compound	case	theory	result
Re_6 on single-layer MoSe2	minimum-energy surface-parallel geometry	r2SCAN+rVV10	minimum Re-Re interatomic distance in the cluster 2.26 Å; shortest distance to a surface Se atom 2.42 Å; Bader net charge on the supported cluster (positive = electron-deficient) 0.94 e; Σm_Hirshfeld over the cluster atoms (spin only) 2.7 μB; adhesion energy relative to the free cluster frozen in its supported geometry (positive = bound) 4.86 eV
a 5-atom Re cluster on bare WC(0001), ending in W	lowest flat-lying form	r2SCAN+rVV10	minimum Re-Re interatomic distance in the cluster 2.53 Å; shortest distance to a surface W atom 2.49 Å; Bader net charge on the supported cluster (positive = electron-deficient) -1.76 e; Σm_Hirshfeld over the cluster atoms (spin only) 0.0 μB; adhesion energy relative to the free cluster frozen in its supported geometry (positive = bound) 21.01 eV
a 6-atom Re cluster on monolayer MoS2	lowest flat-lying form	r2SCAN+rVV10	minimum Re-Re interatomic distance in the cluster 2.27 Å; shortest distance to a surface S atom 2.25 Å; Bader net charge on the supported cluster (positive = electron-deficient) 1.42 e; Σm_Hirshfeld over the cluster atoms (spin only) 2.4 μB; adhesion energy relative to the free cluster frozen in its supported geometry (positive = bound) 6.19 eV
Re_2 cluster on clean Si-Co-Si-trilayer-terminated CoSi2(111)	minimum-energy surface-parallel geometry	r2SCAN+rVV10	minimum Re-Re interatomic distance in the cluster 2.27 Å; shortest distance to a surface Co atom 2.36 Å; Bader net charge on the supported cluster (positive = electron-deficient) -0.22 e; Σm_Hirshfeld over the cluster atoms (spin only) 0.0 μB; adhesion energy relative to the free cluster frozen in its supported geometry (positive = bound) 8.40 eV
3-atom Re cluster on the bare GaN(10-10) surface	minimum-energy surface-parallel geometry	r2SCAN+rVV10	minimum Re-Re interatomic distance in the cluster 2.29 Å; shortest distance to a surface N atom 1.94 Å; Bader net charge on the supported cluster (positive = electron-deficient) 0.62 e; Σm_Hirshfeld over the cluster atoms (spin only) 1.0 μB; adhesion energy relative to the free cluster frozen in its supported geometry (positive = bound) 7.74 eV
Re cluster with 6 atoms on Cu(111)	minimum-energy surface-parallel geometry	r2SCAN+rVV10	minimum Re-Re interatomic distance in the cluster 2.28 Å; shortest distance to a surface Cu atom 2.51 Å; Bader net charge on the supported cluster (positive = electron-deficient) 0.24 e; Σm_Hirshfeld over the cluster atoms (spin only) 3.7 μB; adhesion energy relative to the free cluster frozen in its supported geometry (positive = bound) 13.86 eV